With PBE0@PBE, we obtain for a (010)-oriented ordered Sn$_{0.5}$Ge$_{0.5}$O$_{2}$ surface (P2$_{1}$/c) (9.4 Å thin film) a computed smallest direct gap of 3.777 eV.
Calculations on ordered AlP$_{0.25}$As$_{0.25}$Sb$_{0.5}$ (R3m) with GGA-PBE yield a volume of 26.1 Å³/atom.
With GGA-PBEsol, we obtain for B substituting for N in Ti4CN (I-4m2) (1 in 5) a density of states within about 0.4 eV of the Fermi level of 0.659 states/eV per atom.
Calculations on a chlorine-for-nitrogen substitution (ClN) (site 2 of 2) in δ3-MoN (site fraction 1/16) with GGA-PBEsol yield a density of states within about 0.4 eV of the Fermi level of 0.435 states/eV per atom.
Calculations on TiLi (Pm-3m) with r2SCAN meta-GGA (remark: doubtful) yield a volume of 16.5 Å³/atom.
With GGA-PBEsol, we obtain for NiCoFeAl (I4/mmm) a volume of 11.2 Å³/atom.
With PET-OMat-S (machine-learned potential), we obtain for ordered Zr$_{0.5}$Ti$_{0.5}$Li (Imma) a bulk modulus of 30 GPa.
Calculations on W substituting for Nb in TiNbCN (P4/mmm) (1 in 8) with GGA-PBEsol yield a substitution energy of 1.49 eV.
With GGA-PBEsol, we obtain for a (110)-oriented CsCl-type ZnTi surface (6.6 Å thin film) a mean distance to the nearest neighbour of 2.663 Å, a distance between the film's outermost nuclei of 4.467 Å and a shortest distance between two atoms of 2.641 Å.
With PBE+D4+SOC, we obtain for a (100)-oriented AlSb surface (Cmcm) (10.9 Å thin film) (remark: doubtful) a density of states within about 0.2 eV of the Fermi level of 0.470 states/eV per atom.
With SevenNet-0 (machine-learned potential), we obtain for VAlZr$_{6}$Hf$_{4}$N$_{12}$ (C2) a volume of 11.6 Å³/atom.
Calculations on the (110) surface of Pb6S3SeTe2 (P2/m) (11.5 Å film) with PBE0@PBE yield a computed smallest direct gap of 1.686 eV.
Calculations on a (100)-oriented Bi$_{2}$MgO$_{6}$ surface (P4$_{2}$/mnm) (9.7 Å thin film) with MACE-MPA-0+D3(BJ) (machine-learned potential) yield a surface energy of 1.01 J/m2.
With r2SCAN meta-GGA, we obtain for Pd2Pt2Cd8MgZn3 (Fmm2) (remark: doubtful: it includes the strain energy of another functional's geometry) an energy of mixing from PdPtCd4Zn2 and PdPtCd4Mg2 in the Pmm2 structure of -3.834 meV/atom.
With GGA-PBE, we obtain for the (110) surface of Co (Fm-3m) (10.0 Å film) a surface energy of 2.44 J/m2. In the lab, Co (Fm-3m) shows a mean surface energy of 2.282 J/m² (high temperature, near melting point).
With GGA-PBEsol, we obtain for Si3CGe2 (P3m1) a volume of 17.5 Å³/atom.